{"compound": "yttrium zirconium nitride (Y₅ZrN₆)", "space_group": "C2/m", "method": "rVV10", "density of states within about 0.4 eV of the Fermi energy [states/eV per atom]": 0.133}
{"compound": "intermetallic MgLa₃Bi₅", "space_group": "P6₃/mcm", "system": "cadmium-for-bismuth substitution (CdBi) (8-fold site), on 1 of 20 sublattice sites", "method": "r2SCAN meta-GGA", "density of states within about 0.4 eV of the Fermi energy [states/eV per atom]": 0.529}
{"compound": "Ag", "space_group": "Fm-3m", "system": "Ir substituting for Ag, 1 in 27", "method": "AM05", "remark": "doubtful", "density of states within about 0.4 eV of the Fermi energy [states/eV per atom]": 0.274}
{"compound": "intermetallic Sr₃Pt₄Al₄", "space_group": "I4̄2m", "system": "zinc-for-aluminum substitution (ZnAl), on 1 of 12 sublattice sites", "method": "HISS", "density of states within about 0.4 eV of the Fermi energy [states/eV per atom]": 0.352}
{"compound": "intermetallic HfPd₂Au", "space_group": "P4/mmm", "system": "neutral hafnium-on-gold antisite defect (HfAu), 32 atoms per supercell", "method": "DFT (PBEsol)", "density of states within about 0.4 eV of the Fermi energy [states/eV per atom]": 0.424}
{"compound": "lithium barium magnesium silicide (Li₂BaMg₂Si₂)", "space_group": "R3̄m", "system": "gallium-for-lithium substitution (GaLi), on 1 of 14 sublattice sites", "method": "r2SCAN meta-GGA", "density of states within about 0.4 eV of the Fermi energy [states/eV per atom]": 0.117}
{"compound": "Mg6InAl", "space_group": "P4/mmm", "method": "r²SCAN+rVV10", "density of states within about 0.4 eV of the Fermi energy [states/eV per atom]": 0.394}
{"compound": "intermetallic Rh₂Cu₂Zn₃", "space_group": "R3̄m", "system": "ruthenium-for-rhodium substitution (RuRh), 12.5% Ru doping", "method": "DFT-LDA", "density of states within about 0.4 eV of the Fermi energy [states/eV per atom]": 0.549}
{"compound": "titanium palladium telluride (TiPdTe₄)", "space_group": "P3̄m1", "system": "platinum-for-palladium substitution (PtPd), on 1 of 4 sublattice sites", "method": "HSEsol", "density of states within about 0.4 eV of the Fermi energy [states/eV per atom]": 0.400}
{"compound": "intermetallic CoNi₃Cu₂", "space_group": "P3̄m1", "method": "r2SCAN meta-GGA", "density of states within about 0.4 eV of the Fermi energy [states/eV per atom]": 0.872, "spin polarisation near the Fermi level [%]": -64.82, "modulus of rigidity (Hill average) [GPa]": 79.87, "Young's modulus E in the Hill approximation [GPa]": 210.9, "elastic stiffness constant C11 [GPa]": 341.6, "elastic stiffness constant C12 [GPa]": 146.7}
{"compound": "MgTiIrRh", "space_group": "F-43m", "system": "neutral Ir-on-Mg antisite, 32-atom cell", "method": "r²SCAN+SOC", "density of states within about 0.4 eV of the Fermi energy [states/eV per atom]": 0.390}
{"compound": "Nb8Pb", "space_group": "I4/mmm", "method": "HSE06 hybrid DFT", "density of states within about 0.4 eV of the Fermi energy [states/eV per atom]": 0.819}
{"compound": "Sn₅Se₅S", "space_group": "C2/m", "method": "r²SCAN+SOC", "density of states within about 0.4 eV of the Fermi energy [states/eV per atom]": 0.385}
{"compound": "MoPt2Ge3", "space_group": "Pmc21", "system": "neutral Pt vacancy (10-fold site), 24-atom cell", "method": "r2SCAN meta-GGA", "density of states within about 0.4 eV of the Fermi energy [states/eV per atom]": 0.281}
{"compound": "intermetallic CrPt₂Ni", "space_group": "P4/mmm", "system": "tungsten-for-chromium substitution (WCr), 25% W doping", "method": "r2SCAN meta-GGA", "density of states within about 0.4 eV of the Fermi energy [states/eV per atom]": 0.836, "spin polarisation near the Fermi level [%]": 26.55, "total magnetization of the cell [Bohr magnetons]": 11.87, "highest spin magnetic moment among all atomic sites [Bohr magnetons]": 3.283}
{"compound": "Mg4Au2Sn", "space_group": "R-3m", "method": "r²SCAN+SOC", "density of states within about 0.4 eV of the Fermi energy [states/eV per atom]": 0.308}